First-principles data

Cs₂TlSbBr₆ [Fm-3m] by r²SCAN, averaged at 300 K → mean hole mass 0.17 mₑ